DFT results

Q: What does rev-vdW-DF2//r²SCAN+rVV10 give for the reaction Al* + 3 F* + 2 C2H6(g) → Al vacancy + AlF(C2H5)2(g) + 2 HF(g) at a top Al atom (originally bonded to 2 O and 2 F) on amorphous Al2O3 with 7.2 F per nm² (1.11 nm² cell) (remark: r2SCAN+rVV10 missed its lab check on which materials etch; one patch of a glass that a learned potential made; the surface is metastable, as it has a lower form)?
A: The overall reaction energy per atom removed is 6.57 eV.

Task: estimate the RPBE//r²SCAN+rVV10 result for the reaction Zr* + 4 F* + 2 pyridine(g) → Zr vacancy + ZrF4(py)2(g) (py = pyridine) at a top Zr atom (originally bonded to already come out onto the surface, 6.4 Å from its site, and has 6 F) on fluorinated m-ZrO2(-111) with 18.0 F/nm² (rebuilt surface, 1.33 nm² simulation cell) (remark: not checked against measurements; the surface has many rebuilt forms, and lower ones may exist; the surface is metastable, as it has a lower form).
Answer: overall reaction energy per atom removed -0.18 eV

Q: What does HSE06-D3(BJ)//r²SCAN+rVV10 give for the reaction Al* + 3 F* + 3 HCl(g) → AlCl3(g) + 3 HF(g) at the added Al atom (originally bonded to 5 F) on α-AlF3(01-12) with one added AlF3 unit (1.92 nm² cell) (remark: r2SCAN+rVV10 missed its lab check on which materials etch)?
A: The overall reaction energy per atom removed is 3.66 eV.

Task: estimate the RPBE//r²SCAN+rVV10 result for the etch reaction ZnO(s) + 2 HCl(g) + 2 PEt3(g) → ZnCl2(PEt3)2(g) + H2O(g) of ZnO bulk in P63mc (remark: only r2SCAN+rVV10 has a lab check's verdict).
Answer: overall reaction energy per atom removed -2.06 eV

Task: estimate the ωB97M-V//r²SCAN+rVV10 result for the etch reaction HfF4(s) + 2 CO(g) → HfF4(CO)2(g) of HfF4 bulk in C2/c (remark: only r2SCAN+rVV10 has a lab check's verdict).
Answer: overall reaction energy per atom removed 2.21 eV

Task: estimate the ωB97M-V//r²SCAN+rVV10 result for the etch reaction MgCl2(s) + en(g) → MgCl2(en)(g) (en = ethylenediamine) of MgCl2 bulk in R-3m (remark: only r2SCAN+rVV10 has a lab check's verdict).
Answer: overall reaction energy per atom removed 0.44 eV

Q: What does ωB97M-V//r²SCAN+rVV10 give for the reaction Hf* + 4 F* + 3 HCOOH(g) → Hf vacancy + HfF(HCOO)3(g) + 3 HF(g) at a top Hf atom (originally bonded to 6 F) on HfF4 (amorphous) (cell area 1.39 nm²) (remark: r2SCAN+rVV10 missed its lab check on which materials etch; one site of one small amorphous model)?
A: The overall reaction energy per atom removed is 3.35 eV.

Q: What does rev-vdW-DF2//r²SCAN+rVV10 give for the reaction Hf* + 4 F* + 3 Ga(NMe2)3(g) → Hf vacancy + HfF(NMe2)3(g) + 3 GaF(NMe2)2(g) at a top Hf atom (originally bonded to 5 F and 1 O) on amorphous HfO2 surface with an F coverage of 6.7 nm⁻² (cell area 1.19 nm²) (remark: r2SCAN+rVV10 missed its lab check on which materials etch; one patch of a glass that a learned potential made; the surface is metastable, as it has a lower form)?
A: The overall reaction energy per atom removed is 4.63 eV.

Task: estimate the rev-vdW-DF2//r²SCAN+rVV10 result for the reaction Pd* + 2 Cl* + NH3(g) → Pd vacancy + PdCl2(NH3)(g) at a top Pd atom (originally bonded to 4 Cl) on (110)-oriented α-PdCl2 (cell area 1.55 nm²) (remark: not checked against measurements).
Answer: overall reaction energy per atom removed 3.03 eV

Task: estimate the r²SCAN+rVV10 result for the etch reaction SnF4(s) + Hacac(g) → SnF3(acac)(g) + HF(g) of SnF4 bulk in I4/mmm.
Answer: overall reaction energy per atom removed 1.61 eV

Q: What does rev-vdW-DF2//r²SCAN+rVV10 give for the reaction Zr* + 4 F* + 2 NH3(g) → Zr vacancy + ZrF2(NH2)2(g) + 2 HF(g) at a top Zr atom (originally bonded to 6 F) on β-ZrF4 (100) facet (cell area 1.54 nm²) (remark: r2SCAN+rVV10 missed its lab check on which materials etch)?
A: The overall reaction energy per atom removed is 5.03 eV.

Task: estimate the r²SCAN+rVV10 result for the etch reaction ZnCl2(s) + H(Me2amd)(g) → ZnCl(Me2amd)(g) + HCl(g) (Me2amd = N,N'-dimethylacetamidinate) of bulk ZnCl2 in Pna21.
Answer: overall reaction energy per atom removed 2.09 eV

Task: estimate the r²SCAN+rVV10 result for the reaction Rh* + 2 HCl(g) + 3 CO(g) → RhCl2(CO)3(g) + H2(g) at the added Rh atom (originally bonded to 3 Rh) on Rh(111) surface with an adatom (cell area 1.55 nm²) (remark: not checked against measurements; r2SCAN+rVV10's magnetism here may be an artefact).
Answer: overall reaction energy per atom removed -2.78 eV

Q: What does HSE06-D3(BJ)//r²SCAN+rVV10 give for the etch reaction GaF3(s) + H(Me2amd)(g) → GaF2(Me2amd)(g) + HF(g) (Me2amd = N,N'-dimethylacetamidinate) of GaF3 bulk in R-3c (remark: only r2SCAN+rVV10 has a lab check's verdict)?
A: The overall reaction energy per atom removed is 1.76 eV.

Task: estimate the HSE06-D3(BJ)//r²SCAN+rVV10 result for the reaction Mg* + 2 F* + SiBr4(g) → Mg vacancy + MgFBr(g) + SiFBr3(g) at a top Mg atom (originally bonded to 5 F) on (110)-oriented MgF2 surface (cell area 1.58 nm²) (remark: r2SCAN+rVV10 missed its lab check on which materials etch).
Answer: overall reaction energy per atom removed 5.17 eV

Q: What does r²SCAN+rVV10 give for the reaction Sn* + 4 F* + 2 Al(CH3)3(g) → Sn vacancy + SnF2(CH3)2(g) + 2 AlF(CH3)2(g) at a top Sn atom (originally bonded to 5 O and 1 F) on fluorinated rutile SnO2(110), with 9.3 F per nm² (1.29 nm² cell) (remark: this method missed its lab check on which materials etch; sensitive to the slab's thickness)?
A: The overall reaction energy per atom removed is 2.70 eV.

Q: What does ωB97M-V//r²SCAN+rVV10 give for the etch reaction MnCl2(s) + 2 Hhfac(g) → Mn(hfac)2(g) + 2 HCl(g) of MnCl2 bulk in R-3m (remark: only r2SCAN+rVV10 has a lab check's verdict)?
A: The overall reaction energy per atom removed is 1.92 eV.

Q: What does ωB97M-V//r²SCAN+rVV10 give for the reaction Ga* + 3 F* + 2 Hhfac(g) → Ga vacancy + GaF(hfac)2(g) + 2 HF(g) at a top Ga atom (originally bonded to 3 F and 2 O) on fluorinated β-Ga2O3(010), with 11.6 F per nm² (1.37 nm² cell) (remark: r2SCAN+rVV10 missed its lab check on which materials etch; the surface is metastable, as it has a lower form)?
A: The overall reaction energy per atom removed is 3.84 eV.

Q: What does r²SCAN+rVV10 give for the etch reaction CoCl2(s) + NH3(g) → CoCl2(NH3)(g) of bulk CoCl2 in R-3m?
A: The overall reaction energy per atom removed is 1.07 eV.

Q: What does HSE06-D3(BJ)//r²SCAN+rVV10 give for the reaction Y* + 3 F* + 3 Ga(NMe2)3(g) → Y vacancy + Y(NMe2)3(g) + 3 GaF(NMe2)2(g) at a top Y atom (originally bonded to 8 F) on (010)-oriented YF3 surface (cell area 1.66 nm²) (remark: r2SCAN+rVV10 missed its lab check on which materials etch)?
A: The overall reaction energy per atom removed is 8.11 eV.

Q: What does HSE06-D3(BJ)//r²SCAN+rVV10 give for the reaction Sc* + 3 F* + Al(CH3)3(g) → Sc vacancy + ScF2(CH3)(g) + AlF(CH3)2(g) at a top Sc atom (originally bonded to 5 F) on 5-fold site on the ScF3(100) surface (cell area 1.62 nm²) (remark: r2SCAN+rVV10 missed its lab check on which materials etch; the vacancy's form may be peculiar to r2SCAN+rVV10)?
A: The overall reaction energy per atom removed is 6.32 eV.

Q: What does RPBE//r²SCAN+rVV10 give for the reaction Cu* + HCOOH(g) → Cu(HCOO)(g) + 0.5 H2(g) at the added Cu atom (originally bonded to 3 Cu) on Cu(111) surface with an adatom (cell area 1.37 nm²) (remark: not checked against measurements)?
A: The overall reaction energy per atom removed is 1.65 eV.

Task: estimate the ωB97M-V//r²SCAN+rVV10 result for the reaction Ti* + 4 F* + 3 CH4(g) → Ti vacancy + TiF(CH3)3(g) + 3 HF(g) at a top Ti atom (originally bonded to 4 O and 2 F) on fluorinated anatase TiO2(101) at 10.3 F/nm² (cell area 1.16 nm²) (remark: r2SCAN+rVV10 missed its lab check on which materials etch).
Answer: overall reaction energy per atom removed 10.08 eV

Q: What does ωB97M-V//r²SCAN+rVV10 give for the etch reaction LaF3(s) + 3 CH4(g) → La(CH3)3(g) + 3 HF(g) of bulk LaF3 in P-3c1 (remark: only r2SCAN+rVV10 has a lab check's verdict)?
A: The overall reaction energy per atom removed is 13.24 eV.

Q: What does RPBE//r²SCAN+rVV10 give for the reaction Zn* + 2 F* + TMEDA(g) → Zn vacancy + ZnF2(TMEDA)(g) (TMEDA = tetramethylethylenediamine) at a top Zn atom (originally bonded to 5 F) on (110)-oriented ZnF2 surface (cell area 1.65 nm²) (remark: not checked against measurements)?
A: The overall reaction energy per atom removed is 0.74 eV.

Task: estimate the RPBE//r²SCAN+rVV10 result for the reaction Ir* + HCOOH(g) → Ir(HCOO)(g) + 0.5 H2(g) at the added Ir atom (originally bonded to 3 Ir) on Ir(111) surface with an adatom (cell area 1.59 nm²) (remark: not checked against measurements; another spin state is close in energy; its electronic state is in doubt).
Answer: overall reaction energy per atom removed 4.22 eV

Task: estimate the HSE06-D3(BJ)//r²SCAN+rVV10 result for the reaction Li* + F* + 2 PMe3(g) → Li vacancy + LiF(PMe3)2(g) at a top Li atom (originally bonded to 5 F) on LiF(100) (1.18 nm² cell) (remark: not checked against measurements).
Answer: overall reaction energy per atom removed 2.79 eV